InAl4As2Sb3 [Cm, monoclinic], under uniaxial strain of +1% in the [010] direction / r2SCAN meta-GGA / mean atomic volume: 27.7 A^3/atom
AlBAs2 [R3m], +2% biaxial strain in the (0001) plane / vdW-DF-cx / mean atomic volume: 19.0 A^3/atom